First-principles data

nickel silicide (Ni3Si) (#221), Pt substituting for Si (Pt_Si)
functional: r²SCAN
net Bader charge of platinum: -0.62 e
atomic magnetic moment of platinum: 0.3 μ_B
Ω_rel: 6.9 Å3
nearest Pt–Ni separation: 2.52 angstrom